Calculated properties

Within RPBE at r2SCAN's lattice, the sulfur-titanium pair (S_C–Ti_Si) in 4H-SiC (4H polytype, charge +1, Cs but nearly C3v symmetry, atom: the defect's S, with 3 Si and 1 Ti as neighbours) is found to have an Einstein frequency along the stiffest axis (all other atoms fixed) of 398 cm-1.